Task: estimate the HISS result for Se replacing a dangling-bond N atom whose three back-bonds go to Ga, near the SiO2/GaN interface on the polar faces of GaN (at a depth of 1.1 Å in GaN, measured from interface 2 between its N face (000-1) and SiO2) (remark: one site in one model; the same calculation in HSE06 missed its lab check).
Answer: ε(+1/0) − E_VBM, GaN 0.53 eV